We ran rev-vdW-DF2 on the surface reaction C₆H₆(ads) + O(ads) → cyclo[CCHCHCHCHCH](ads) + OH(ads) on Ir(100) and found that its stretched C-H bond length in the TS geometry (bond breaking) is 1.67 Å, its TS H···O distance (bond formation) is 1.06 Å, its transition-state imaginary-mode wavenumber with immobile slab atoms, sign dropped is 126 1/cm, its total net Bader charge of the adsorbed species in the TS geometry is -0.75 e and its zero-point energy contribution to the forward activation barrier is -0.10 eV. When a pair made of a carbon-for-oxygen substitution and a tin-for-hafnium substitution (C_O–Sn_Hf) in monoclinic HfO₂ (O sublattice position coordinated by 3 Hf atoms, mean separation 2.08 Å, total spin magnetization 2 μB (charge state 0), 1 μB (charge state -1), metastable state of the -1 defect) is calculated with HISS (remark: one charge is never the lowest (negative U); the spin is unsure; this method missed its lab check), the trap level Et − Ev (−/0) is 3.84 eV and the trap depth Ec − Et (−/0) is 2.73 eV. We ran r2SCAN on HSE06 geometries on a pair made of a zinc-on-gallium antisite and an oxygen vacancy (Zn_Ga–V_O) in InGaZnO₄ (indium gallium zinc oxide) (P2/m) (Ga and Zn ordered in rows, charge 0, spin 1/2, on the O site with 2 Ga and 2 Zn at a mean 1.99 Å, about Cs symmetry, nucleus: In with 6 O at 2.16 to 2.21 Å, 4.86 Å from the atom with the most spin, mean of 2 alike) (remark: this charge is never the stable one) and found that its indium-115 quadrupole coupling constant eQV_zz/h is 145 MHz and its spin-up minus spin-down electron count in the atom's Voronoi cell is 0.003 electrons. When an ordered monolayer of the carboxylic acid C7H6O2 (R-COOH → RCOO* + ½ H2, R = phenyl) on pristine Ta(110) is calculated with r2SCAN+rVV10 on rev-vdW-DF2 geometries (remark: not checked against measurements; a small difference, which magnifies errors; at one density or more, a carboxylate has bent over, and binds through its carbon too), the differential reaction energy per molecule from 3.72 to 4.35 molecules/nm² (negative = favorable) is -3.6 eV and the differential reaction energy per molecule from 4.35 to 5.21 molecules/nm² (negative = favorable) is -1.2 eV.